rev-vdW-DF2 run on MoO₂Br adspecies on the Si termination of tetragonal MoSi₂(112) (remark: the surface itself rearranges) finished: shortest interfacial Mo–Si bond, adsorbate Mo to surface Si = 2.56 Å, shortest molybdenum-molybdenum bond from adsorbate to surface = 3.28 Å, shortest interfacial O–Si bond, adsorbate O to surface Si = 1.68 Å, d(Mo–Br) in the adsorbate = 2.53 Å, d(Mo–O) in the adsorbate = 1.94 Å